Simulation summary

crystal	symmetry	case	method	remark	result
Ti2Mo2C3	R3m	+2% equibiaxial strain in (0001)	DFT-PBEsol	-	strain normal to the (0001) plane -1.198 %
RbNiRe2O8	P-3	-	PBE+U	-	energy of formation -2.0 eV/atom
ZrNbO4	P21212	-	SevenNet-l3i5 (machine-learned potential)	without LO-TO splitting	top optical phonon 584 cm-1
Al3B5N8	Pmm2	-	DFT-r2SCAN	-	mean electron mass 0.63 m_e
ordered W0.5Mo0.5Te2	C2/m	uniaxially strained by +1.5% along [010]	rev-vdW-DF2	-	volume 26 Å³/atom
CsCaI2Br	Pmmm	+2% biaxial strain in the (001) plane	DFT-PBEsol	-	energy relative to the unstrained cell 3.544 meV/atom; mean in-plane stress, positive in tension 0.697 GPa
Y3Si6N11	P4bm	-	DFT-PBE	-	volume 12 Å³/atom
Ti2CN	P3m1	uniaxially strained by -2.4% along [0001]	PET-OMat-S (machine-learned potential)	-	volume 10 Å³/atom
ordered Ge0.1875Si0.8125	Cm	-	AM05	-	computed smallest direct gap 0.550 eV
TaSi4C5	R3m	-	DFT-PBE	-	density 5.203 g/cm³; mean distance to the nearest neighbour 1.922 Å; lattice constant a 3.142 Å; lattice constant c 39.56 Å; mean distance from the Ta site to its 4 nearest neighbours 2.078 Å
ZrTi2N3	P-3m1	-	DFT-PBE	-	density of states within about 0.2 eV of the Fermi level 0.374 states/eV per atom
ZrSi2C2Sn	Imm2	on the lattice of GeSi2C2Sn	DFT-PBE	-	density of states within about 0.2 eV of the Fermi level 0.585 states/eV per atom